Computed values

- BaMnO2Cl in #63: DFT-HSE06 maximum absolute site-projected moment within Mn spheres 3.22 μ_B
- thallium bismuth iron oxide TlBi2FeO6 in #14: r2SCAN+U net spin moment 0.0 μB/atom
- CrPO4·H2O in #15: r2SCAN+U net spin moment 0.3 μB/atom
- Hf-Co-Ru compound Hf6CoRu5 in #71: DFT-r2SCAN average Bader volume per Hf atom 13.1 Å3, average Bader volume per Co atom 16.3 Å3, average Bader volume per Ru atom 21.3 Å3
- Au-Zn-Ga compound Au2Zn8Ga in #12: DFT-r2SCAN lightness (L*) 92, CIELAB a* (+ red, − green) 0.00, b* coordinate in CIELAB colour space 3, CIELAB chroma C* 3
- Y8SiTe4S3 in R-3m: r2SCAN+rVV10 main component V_zz of the EFG tensor at Si 0.07 ×10²¹ V/m², EFG asymmetry parameter η at the Si site 0.00, main component V_zz of the EFG tensor at S 0.85 ×10²¹ V/m², EFG asymmetry parameter η at the S site 0.42, unsigned quadrupole coupling constant (QCC) of S 1.42 MHz, max. NQR freq. (S) 0.729 MHz
- Ta3Se2S4 in #156: r2SCAN+rVV10 calculated density 7.25 g/cm^3
- GdSbTe3 in #160: r2SCAN+rVV10 shifted to the HSE06 gap long-wavelength index of refraction 4.04, electronic part of the relative permittivity (ε_el) 16.3, refractive index n (λ = 589 nm) 4.53, optical anisotropy Δn in the long-wavelength limit 0.279, Δn(589 nm) 0.037, optical absorption edge at 1 μm⁻¹ (direct transitions only) 1.11 eV
- Mn-Pt compound MnPt5 in #12: DFT-r2SCAN NN Mn–Pt separation 2.76 Å, NN Pt–Pt separation 2.76 Å
- Sc2Ti2Ge2C in #139: DFT-r2SCAN Ge 4p electron count per atom (filled states) 3.4, E_F-referenced center of mass of the occupied Ge 4p partial DOS -2.69 eV, C 2p electron count per atom (filled states) 3.4, E_F-referenced center of mass of the occupied C 2p partial DOS -3.77 eV
- zirconium zinc silicide Zr2ZnSi2 in #12: DFT-r2SCAN C46 -14.0 GPa
- Ca2(CN2)Cl2 in #12: DFT-HSE06 computed VBM–CBM gap 6.0 eV
- Er2Mo3O10(SeO3)2·H2O in P21/m: DFT-HSE06 (remark: 4f levels left out) computed minimum direct energy gap 2.64 eV
- Ti5NiSn2 in Pm: DFT-r2SCAN maximum spin moment within an atomic sphere 0.82 μ_B
- Rb2ZrTe3O12 in #166: DFT-r2SCAN computed minimum direct energy gap 2.99 eV, computed SOC-corrected band gap 2.52 eV
- CeTe2Br2 in C2/m: r2SCAN+rVV10 tellurium 5p band centre (filled states only, valence band top at zero) -2.24 eV, Br 4p electron count per atom (filled states) 5.3, bromine 4p band centre (filled states only, valence band top at zero) -2.88 eV